r2SCAN+rVV10 run on Ca2(CN2)Te in P2/m, monoclinic finished: magnetic moment per atom = 0.00 Bohr magnetons per atom
r2SCAN+rVV10 run on BaHg(CO3)2 in R-3, rhombohedral finished: magnetic moment per atom = 0.00 Bohr magnetons per atom
r2SCAN run on CsGdAlCl7 in R-3, rhombohedral finished: magnetic moment per atom = 0.00 Bohr magnetons per atom
PBE run on EuAu in Pm-3m, cubic finished: magnetic moment per atom = 3.56 Bohr magnetons per atom